Simulation summary

According to r2SCAN, a nearest-neighbor F(i)–H(i) pair in monoclinic HfO2 (P21/c) (charge 0, atom: Hf with 7 O at 2.05 to 2.35 Å and 1 F at 2.31 Å, 2.3 Å from the defect) has a net Bader charge on Hf in the ground state of 2.67 e and a Δq_Bader(Hf) relative to the pristine bulk of 0.02 e.